Calculations on an O atom (in O2; bonded to O, and to Si of the surface) of reacted O2 (turned into CH3O2 (with CH3 from the slab, on Si)) on amorphous SiO2 surface at a coverage of 4.1 Si-CH3 groups per nm² (surface coverage 0.69 nm⁻²) with PBEsol ΔSCF on r2SCAN+rVV10 geometries (remark: its lab check passed, but had no case like this; one small patch, and a learned potential made the glass; other products may be lower) yield an O 1s core-electron binding energy (CEBE) from the adsorbate-free substrate's vacuum level on a scale anchored to one measured line of 538.32 eV and an O 1s CLS relative to the substrate component of 1.01 eV.